First-principles data

- Cu$_2$Au$_4$O$_3$ (P-3m1): r2SCAN (remark: the magnetic order is undecided) maximum local magnetic moment 0.94 μB, magnetization 0.08 T, absolute value of the spin polarization at E$_F$ 2 %, ferromagnetic stabilization energy relative to the lowest competing magnetic order -2 meV per magnetic atom
- CsKSe (Pnma): HSE06 calculated E$_g$^dir 3.06 eV
- ZrTiCr2Ge2 (P21/m): r2SCAN bulk modulus B 118 GPa
- Ge$_7$O$_{23}$H$_{18}$ (R3): HSE06+D3 calculated E$_{gap}$ 5.41 eV
- MnFe$_2$IrB$_2$ (I4$_1$md): r2SCAN ΔE$_f$ -0.24 eV/atom
- carbon dioxide (CO$_2$) (P4$_2$/mnm): diffusion Monte Carlo on cohesion (with LDA's fixed nodes) DMC cohesive energy 5.73 eV/atom
- hafnium phosphide (HfP) (P6$_3$/mmc): r²SCAN+rVV10 magnetic moment 0.00 μB per atom
- Mg$_2$(SO$_4$)S (P2$_1$2$_1$2$_1$): r²SCAN+rVV10 calculated E$_g$^dir 5.12 eV